DFT results

LaY2Pd (Pnma) / DFT (r2SCAN) / net magnetization: 0.22 μB per atom